Calculated properties

We ran r2SCAN on HSE06 geometries on the (Nb_Hf–H_i) defect complex in monoclinic HfO2 (charge -1, spin 1/2, about C1 symmetry, nucleus: O with 2 Hf at 2.01 to 2.09 Å, 1 Nb at 2.10 Å and 1 H at 2.13 Å, 2.1 Å from the atom with the most spin) (remark: in a test radical the isotropic part was over 25% off the all-electron value) and found that its isotropic ¹⁷O hyperfine coupling a is -1.51 MHz and its axial ¹⁷O hyperfine coupling b (A∥ = a + 2b) is -3.85 MHz.